Simulation summary

compound, case, functional, remark, result
CH3OH(a) → CH3O(a) + H(a) on the Ir(100) facet, -, harmonic transition-state theory on RPBE//rev-vdW-DF2, -, "base-10 logarithm of the forward reaction rate constant in s⁻¹ at 200 °C 7.1; base-10 logarithm of the forward reaction rate constant in s⁻¹ at 300 °C 8.1; base-10 logarithm of the forward reaction rate constant in s⁻¹ at 400 °C 8.7; log10 kb (s⁻¹ per site, unit coverages) at 300 °C 5.5; log10 of the reaction probability per gas-surface collision at 300 °C -7.5"
H2O2* → OOH* + H* on Rh(111) precovered with 9.9 CO/nm², 1.01 nm² cell, harmonic transition-state theory on RPBE//rev-vdW-DF2, "the reactant is unbound in this method, so this means little", base-10 logarithm of the forward reaction rate constant in s⁻¹ at 200 °C 1.7; base-10 logarithm of the forward reaction rate constant in s⁻¹ at 300 °C 3.6; base-10 logarithm of the forward reaction rate constant in s⁻¹ at 400 °C 4.9